Computed values

Crystal; Symmetry; Case; Method; Remark; Result
Al2Co3Ga; P4/mmm, #123; -; HSE06 hybrid DFT; -; electronic density of states near the Fermi level (within about 0.4 eV) 0.287 states/eV per atom
AlCu5P; P4/mmm, #123; neutral point defect V_Cu (12-fold site), 28-atom supercell; OFR2; -; electronic density of states near the Fermi level (within about 0.4 eV) 0.335 states/eV per atom
CuNiP2Sr2; P-6m2, #187; neutral point defect V_P (next to 3 Cu), 24-atom supercell; DFT (PBEsol); doubtful; electronic density of states near the Fermi level (within about 0.4 eV) 0.415 states/eV per atom
V5Ga3; I-4m2; neutral Ga vacancy (next to 2 Ga and 10 V), 32-atom cell; WC; -; electronic density of states near the Fermi level (within about 0.4 eV) 0.855 states/eV per atom
1T-Te2V; P-3m1, #164; -; rVV10; -; "electronic density of states near the Fermi level (within about 0.4 eV) 0.876 states/eV per atom; electron spin polarization in an energy window around EF 61.90 %; maximum atom-resolved spin moment 1.353 μ_B"
ZrNbGe2Sb2; P4mm; -; DFT (PBEsol); -; electronic density of states near the Fermi level (within about 0.4 eV) 0.304 states/eV per atom
In6Pd; P4/mmm, #123; neutral point defect V_In (site 2 of 3), 28-atom supercell; r²SCAN-L; -; electronic density of states near the Fermi level (within about 0.4 eV) 0.473 states/eV per atom
IrCo5Ni4; P3m1; Pd substituting for Ni (site 2 of 4), 25% Pd; r2SCAN meta-GGA; -; "electronic density of states near the Fermi level (within about 0.4 eV) 0.874 states/eV per atom; electron spin polarization in an energy window around EF -56.45 %; total magnetic moment per cell 12.38 μ_B; maximum atom-resolved spin moment 2.132 μ_B"
Cu2MgSr; P6_3/mmc, #194; neutral point defect V_Sr, 32-atom supercell; DFT-LDA; -; electronic density of states near the Fermi level (within about 0.4 eV) 0.468 states/eV per atom
Ca2MgPt4Sn3; P-4m2; neutral Sn-on-Pt antisite (site 2 of 3), 30-atom cell; HSE06 hybrid DFT; -; electronic density of states near the Fermi level (within about 0.4 eV) 0.389 states/eV per atom
Ca2Ir3RuSi4; P-4m2, #115; -; r²SCAN+SOC; -; electronic density of states near the Fermi level (within about 0.4 eV) 0.428 states/eV per atom
IrRh2W; Amm2, #38; point defect Mo_W (site 2 of 2), 1 of 8 replaced; vdW-DF-cx; -; electronic density of states near the Fermi level (within about 0.4 eV) 0.691 states/eV per atom
CuNi2Sb; Fm-3m, #225; -; HSE06 hybrid DFT; -; electronic density of states near the Fermi level (within about 0.4 eV) 0.332 states/eV per atom
SnYZn; P6_3/mmc, #194; point defect Bi_Sn, 1 of 12 replaced; DFT-LDA; -; electronic density of states near the Fermi level (within about 0.4 eV) 0.248 states/eV per atom
AgAl4Cu2Ir; P3m1, #156; neutral point defect Al_Ag, 32-atom supercell; HSE06 hybrid DFT; -; electronic density of states near the Fermi level (within about 0.4 eV) 0.194 states/eV per atom
Ti2TlC; P63/mmc; N substituting for C, 1 in 8; HSE06 hybrid DFT; -; electronic density of states near the Fermi level (within about 0.4 eV) 0.243 states/eV per atom
In2AlN2As; P3m1; neutral H interstitial, 24-atom cell; r2SCAN meta-GGA; -; electronic density of states near the Fermi level (within about 0.4 eV) 0.084 states/eV per atom
Ag2Au7; P-31m, #162; point defect Cd_Au (next to 6 Ag and 6 Au), 1 of 21 replaced; HSE12; doubtful; electronic density of states near the Fermi level (within about 0.4 eV) 0.242 states/eV per atom
Mg3O6Ru; R-3, #148; point defect Os_Ru (site 2 of 2), 1 of 4 replaced; DFT (PBEsol); -; "electronic density of states near the Fermi level (within about 0.4 eV) 0.303 states/eV per atom; electron spin polarization in an energy window around EF 59.73 %; total magnetic moment per cell 7.999 μ_B; maximum atom-resolved spin moment 1.452 μ_B"
MnPd10; C2/m; -; r²SCAN+rVV10; -; "electronic density of states near the Fermi level (within about 0.4 eV) 1.110 states/eV per atom; electron spin polarization in an energy window around EF -21.30 %; maximum atom-resolved spin moment 4.258 μ_B"
B3CNb8; C2/m, #12; -; r2SCAN meta-GGA; -; "electronic density of states near the Fermi level (within about 0.4 eV) 0.655 states/eV per atom; mixing enthalpy with respect to Pnnm Nb2C and Pnnm Nb2B -3.256 meV atom⁻¹"
CuRh3; C2/m, #12; neutral point defect V_Rh (site 2 of 3), 32-atom supercell; r²SCAN+D3(BJ)-ATM; -; electronic density of states near the Fermi level (within about 0.4 eV) 1.390 states/eV per atom
Au3Sn3Zn; R-3, #148; -; OFR2; -; electronic density of states near the Fermi level (within about 0.4 eV) 0.386 states/eV per atom
CHfNNb; P3m1, #156; neutral point defect V_C (next to 6 Nb), 32-atom supercell; HSE06 hybrid DFT; -; electronic density of states near the Fermi level (within about 0.4 eV) 0.295 states/eV per atom